DFT results

- CsCuCoF5 in C2/c: PBE+U cell length a 9.735 Å, unit cell dimension b 10.53 Å, unit-cell edge length c 6.734 Å, angle β between the conventional lattice vectors a and c 129.6 deg
- SiC in P3m1, 1.5 GPa: DFT-PBE cell length a 3.086 Å, unit-cell edge length c 12.62 Å, ρ_calc 3.196 g/cm3, average nearest-neighbour interatomic distance 1.890 Å, minimum distance from Si to its nearest neighbors 1.889 Å, maximum first-shell bond length around silicon 1.898 Å; vs experiment: SiC (2H, P63mc) at ambient pressure: density = 3.2187 g/cm³ (298 K, from lattice parameters)
- Zr9Co2P4 in P4/mbm: DFT-PBE cell length a 12.07 Å, unit-cell edge length c 3.662 Å
- ordered W0.75Mo0.25Se0.75Te1.25 in Pm: r2SCAN+D3(BJ) cell length a 6.178 Å, unit cell dimension b 3.403 Å, unit-cell edge length c 13.84 Å, ρ_calc 8.708 g/cm3, average nearest-neighbour interatomic distance 2.629 Å, angle β between the conventional lattice vectors a and c 93.83 deg
- TiPtS2Se2 in P-3m1: rev-vdW-DF2 cell length a 3.584 Å, unit-cell edge length c 10.96 Å, ρ_calc 6.332 g/cm3, average nearest-neighbour interatomic distance 2.486 Å
- CdMnSSe in Cm: DFT-PBEsol cell length a 15.13 Å, unit cell dimension b 4.122 Å, unit-cell edge length c 7.136 Å, ρ_calc 4.712 g/cm3, average nearest-neighbour interatomic distance 2.460 Å, angle β between the conventional lattice vectors a and c 118.1 deg
- ZrTi2PdSi4 in Pm, +0.5% biaxial strain in the (010) plane: DFT-PBEsol cell length a 5.086 Å, unit cell dimension b 3.694 Å, unit-cell edge length c 6.526 Å, ρ_calc 5.498 g/cm3, average nearest-neighbour interatomic distance 2.494 Å, minimum distance from Pd to its nearest neighbors 2.453 Å
- TaPt3S6Se2 in P2/m, +1% biaxial strain in the (100) plane: PBE+D3(BJ) cell length a 5.157 Å, unit cell dimension b 3.598 Å, unit-cell edge length c 12.32 Å, ρ_calc 8.109 g/cm3, average nearest-neighbour interatomic distance 2.435 Å, minimum distance from Pt to its nearest neighbors 2.388 Å
- Tm5Ni2B3 in R-3m: DFT-PBE cell length a 3.553 Å, unit-cell edge length c 51.62 Å
- CuAl5 in Pmmn, at 4.5 GPa: DFT-r2SCAN cell length a 2.792 Å, unit cell dimension b 13.54 Å, unit-cell edge length c 4.596 Å, ρ_calc 3.792 g/cm3, average nearest-neighbour interatomic distance 2.655 Å, minimum distance from Cu to its nearest neighbors 2.633 Å
- ordered Hf0.4Ti0.6N in Immm: DFT-r2SCAN cell length a 3.090 Å, unit cell dimension b 4.372 Å, unit-cell edge length c 15.41 Å, ρ_calc 9.103 g/cm3, average nearest-neighbour interatomic distance 2.151 Å, minimum distance from Hf to its nearest neighbors 2.178 Å
- TlFeSe2O8 in P321: PBE+U cell length a 5.254 Å, unit-cell edge length c 8.670 Å
- EuPbSeTe in R3m: DFT-PBEsol cell length a 4.417 Å, unit-cell edge length c 21.79 Å, ρ_calc 7.653 g/cm3, average nearest-neighbour interatomic distance 3.076 Å, minimum distance from Te to its nearest neighbors 3.194 Å, maximum first-shell bond length around tellurium 3.221 Å
- Y2Zr3Al3 in Amm2, -2% equibiaxial strain in (010): DFT-PBE cell length a 4.907 Å, unit cell dimension b 6.683 Å, unit-cell edge length c 10.85 Å, ρ_calc 4.971 g/cm3, average nearest-neighbour interatomic distance 2.924 Å, minimum distance from Al to its nearest neighbors 2.776 Å
- MnAu2 in I4/mmm, -3% biaxial strain in the (001) plane: DFT-PBEsol cell length a 3.244 Å, ρ_calc 15.59 g/cm3, average nearest-neighbour interatomic distance 2.706 Å, minimum distance from Mn to its nearest neighbors 2.706 Å, out-of-plane strain ε⊥ for the (001) orientation 4.470 %; vs experiment: unstrained MnAu2 (body-centred tetragonal, I4/mmm): a = 3.363 Å (powder, Debye-Scherrer X-ray diffraction), density = 15.33 g/cm³ (powder, Debye-Scherrer X-ray diffraction)
- W2CoNi in Pmmm: DFT-PBE cell length a 2.665 Å, unit cell dimension b 3.741 Å, unit-cell edge length c 5.329 Å, ρ_calc 15.17 g/cm3, average nearest-neighbour interatomic distance 2.645 Å
- Zn6AlBi in R-3m: DFT-PBE cell length a 4.331 Å, unit-cell edge length c 27.55 Å, ρ_calc 6.994 g/cm3, average nearest-neighbour interatomic distance 2.685 Å
- BiVC2 in P63mc, +1.2% equibiaxial strain in (0001): PBE+D3(BJ) cell length a 3.389 Å, unit-cell edge length c 13.47 Å, ρ_calc 7.038 g/cm3, average nearest-neighbour interatomic distance 2.023 Å, minimum distance from C to its nearest neighbors 1.907 Å, maximum first-shell bond length around carbon 1.985 Å
- Au2CuSn3 in P63/mmc: DFT-r2SCAN cell length a 4.290 Å, unit-cell edge length c 16.16 Å, ρ_calc 10.49 g/cm3, average nearest-neighbour interatomic distance 2.699 Å, minimum distance from Cu to its nearest neighbors 2.609 Å, maximum first-shell bond length around copper 2.751 Å
- ordered CdS0.5Te0.5 in P3m1, +1.5% equibiaxial strain in (0001): DFT-PBEsol cell length a 4.403 Å, unit-cell edge length c 7.033 Å, ρ_calc 5.407 g/cm3, average nearest-neighbour interatomic distance 2.604 Å, minimum distance from Cd to its nearest neighbors 2.520 Å, maximum first-shell bond length around cadmium 2.809 Å
- Ti3VO8 in Cmmm, -1.2% biaxial strain in the (100) plane: DFT-PBEsol cell length a 6.491 Å, unit cell dimension b 6.416 Å, unit-cell edge length c 5.758 Å, ρ_calc 4.467 g/cm3, average nearest-neighbour interatomic distance 1.912 Å, minimum distance from Ti to its nearest neighbors 1.931 Å
- Hg2Zn5S6Te in R3m: DFT-PBEsol cell length a 3.948 Å, unit-cell edge length c 68.62 Å, ρ_calc 5.636 g/cm3, average nearest-neighbour interatomic distance 2.377 Å
- K2BiAsSnS6 in P3: DFT-r2SCAN cell length a 6.829 Å, unit-cell edge length c 7.386 Å, ρ_calc 3.747 g/cm3, average nearest-neighbour interatomic distance 2.566 Å
- ordered SrHf0.5Ti0.5O3 in P4/mmm, 2.5 GPa: DFT-PBEsol cell length a 3.997 Å, unit-cell edge length c 7.926 Å, ρ_calc 6.526 g/cm3, average nearest-neighbour interatomic distance 2.121 Å, minimum distance from Ti to its nearest neighbors 1.905 Å, maximum first-shell bond length around titanium 1.998 Å